Computed values

With DFT-PBE, we obtain for LuGa3O6 (Cm) a mass density of 6.310 g/cm³, a mean nearest-neighbor separation of 1.898 Å, a lattice parameter a of 11.81 Å, a b-axis length of 3.256 Å, a lattice constant c of 7.012 Å and a ∠(a, c) of the conventional cell of 110.4 deg.